{"formula": "monoclinic hafnium dioxide", "case": "yttrium substituting for hafnium paired with sulfur substituting for oxygen, lowest formation energy configuration for each q", "xc": "HSE06", "remark": "not checked against measurements", "ε(+3/+1) − E_VBM at ΔV/V = -1.5% (hydrostatic) [eV]": 1.709, "ε(+3/+1) − E_VBM at ΔV/V = +1.5% (hydrostatic) [eV]": 1.732, "ε(+3/+1) − E_VBM at -2% biaxial (001) strain [eV]": 1.752, "ε(+3/+1) − E_VBM at +2% biaxial (001) strain [eV]": 1.740, "(+3/+1) charge transition level above the VBM at -1% strain under uniaxial stress along [100] [eV]": 1.721, "(+3/+1) charge transition level above the VBM at +1% strain under uniaxial stress along [100] [eV]": 1.708}
{"formula": "2H-aluminum nitride", "case": "silicon substituting for aluminum paired with sulfur substituting for nitrogen, lowest formation energy configuration for each q", "xc": "HSE06", "remark": "the pair may not be bound; not checked against measurements", "ε(+2/+1) − E_VBM at ΔV/V = -1.5% (hydrostatic) [eV]": 4.198, "ε(+2/+1) − E_VBM at ΔV/V = +1.5% (hydrostatic) [eV]": 4.148, "ε(+2/+1) − E_VBM at -2% biaxial (001) strain [eV]": 4.293, "ε(+2/+1) − E_VBM at +2% biaxial (001) strain [eV]": 4.033, "Fermi level above EV at which the stable charge state changes between +2 and +1, for the lowest-energy defect orientation at -1% strain under uniaxial stress along [100] [eV]": 4.199, "Fermi level above EV at which the stable charge state changes between +2 and +1, for the lowest-energy defect orientation at +1% strain under uniaxial stress along [100] [eV]": 4.146}
{"formula": "diamond cubic Si", "sg": "Fd-3m", "case": "Sb on Si's site next to interstitial C, in its lowest form at each charge", "xc": "HSE06", "ε(+1/0) − E_VBM at ΔV/V = -1.5% (hydrostatic) [eV]": 0.634, "ε(+1/0) − E_VBM at ΔV/V = +1.5% (hydrostatic) [eV]": 0.669, "defect level (+1/0) above Ev with -2% biaxial strain in the (001) plane, in the energetically preferred orientation [eV]": 0.494, "defect level (+1/0) above Ev with +2% biaxial strain in the (001) plane, in the energetically preferred orientation [eV]": 0.543, "Fermi level above EV at which the stable charge state changes between +1 and 0, for the lowest-energy defect orientation at -1% strain under uniaxial stress along [110] [eV]": 0.567, "Fermi level above EV at which the stable charge state changes between +1 and 0, for the lowest-energy defect orientation at +1% strain under uniaxial stress along [110] [eV]": 0.625}
{"formula": "CaF2 (calcium fluoride)", "sg": "#225", "case": "fluorine vacancy defect paired with oxygen substituting for fluorine, lowest formation energy configuration for each q", "xc": "HSE06", "remark": "the supercell may bias an open shell's anisotropy; not checked against measurements", "ε(0/-1) − E_VBM at ΔV/V = -1.5% (hydrostatic) [eV]": 8.270, "ε(0/-1) − E_VBM at ΔV/V = +1.5% (hydrostatic) [eV]": 8.190, "defect level (0/-1) above Ev with -2% biaxial strain in the (001) plane, in the energetically preferred orientation [eV]": 8.259, "defect level (0/-1) above Ev with +2% biaxial strain in the (001) plane, in the energetically preferred orientation [eV]": 8.054, "Fermi level above EV at which the stable charge state changes between 0 and -1, for the lowest-energy defect orientation at -1% strain under uniaxial stress along [110] [eV]": 8.234, "Fermi level above EV at which the stable charge state changes between 0 and -1, for the lowest-energy defect orientation at +1% strain under uniaxial stress along [110] [eV]": 8.206}
{"formula": "4H-SiC", "sg": "P63mc", "case": "Ti on Si's site next to interstitial H, in its lowest form at each charge", "xc": "HSE06", "remark": "not checked against measurements", "ε(+1/-1) − E_VBM at ΔV/V = -1.5% (hydrostatic) [eV]": 1.817, "ε(+1/-1) − E_VBM at ΔV/V = +1.5% (hydrostatic) [eV]": 1.848, "ε(+1/-1) − E_VBM at -2% biaxial (001) strain [eV]": 1.655, "ε(+1/-1) − E_VBM at +2% biaxial (001) strain [eV]": 1.794, "Fermi level above EV at which the stable charge state changes between +1 and -1, for the lowest-energy defect orientation at -1% strain under uniaxial stress along [100] [eV]": 1.748, "Fermi level above EV at which the stable charge state changes between +1 and -1, for the lowest-energy defect orientation at +1% strain under uniaxial stress along [100] [eV]": 1.811}
{"formula": "baddeleyite (zirconium oxide)", "case": "tantalum substituting for zirconium paired with scandium substituting for zirconium, lowest formation energy configuration for each q", "xc": "HSE06", "remark": "the supercell may bias an open shell's anisotropy; its two charges lie on unlike sites or axes; not checked against measurements", "ε(0/-1) − E_VBM at ΔV/V = -1.5% (hydrostatic) [eV]": 4.859, "ε(0/-1) − E_VBM at ΔV/V = +1.5% (hydrostatic) [eV]": 4.792, "ε(0/-1) − E_VBM at -2% biaxial (001) strain [eV]": 4.993, "ε(0/-1) − E_VBM at +2% biaxial (001) strain [eV]": 4.691, "(0/-1) charge transition level above the VBM at -1% strain under uniaxial stress along [100] [eV]": 4.865, "(0/-1) charge transition level above the VBM at +1% strain under uniaxial stress along [100] [eV]": 4.765}
{"formula": "HfZrO4 (HZO)", "sg": "#7", "case": "tungsten substituting for hafnium paired with carbon substituting for oxygen, ordered alloy, ground-state structure in each charge state", "xc": "HSE06", "remark": "the supercell may bias an open shell's anisotropy; its two charges lie on unlike sites or axes; not checked against measurements", "ε(-1/-2) − E_VBM at ΔV/V = -1.5% (hydrostatic) [eV]": 4.923, "ε(-1/-2) − E_VBM at ΔV/V = +1.5% (hydrostatic) [eV]": 4.795, "ε(-1/-2) − E_VBM at -2% biaxial (001) strain [eV]": 4.904, "ε(-1/-2) − E_VBM at +2% biaxial (001) strain [eV]": 4.761, "(-1/-2) charge transition level above the VBM at -1% strain under uniaxial stress along [100] [eV]": 4.853, "(-1/-2) charge transition level above the VBM at +1% strain under uniaxial stress along [100] [eV]": 4.855}
{"formula": "cubic zinc(II) sulfide", "case": "sulfur vacancy defect paired with aluminum substituting for zinc, lowest formation energy configuration for each q", "xc": "HSE06", "remark": "the pair may not be bound; not checked against measurements", "ε(+1/-1) − E_VBM at ΔV/V = -1.5% (hydrostatic) [eV]": 2.534, "ε(+1/-1) − E_VBM at ΔV/V = +1.5% (hydrostatic) [eV]": 2.613, "defect level (+1/-1) above Ev with -2% biaxial strain in the (001) plane, in the energetically preferred orientation [eV]": 2.399, "defect level (+1/-1) above Ev with +2% biaxial strain in the (001) plane, in the energetically preferred orientation [eV]": 2.501, "Fermi level above EV at which the stable charge state changes between +1 and -1, for the lowest-energy defect orientation at -1% strain under uniaxial stress along [110] [eV]": 2.522, "Fermi level above EV at which the stable charge state changes between +1 and -1, for the lowest-energy defect orientation at +1% strain under uniaxial stress along [110] [eV]": 2.544}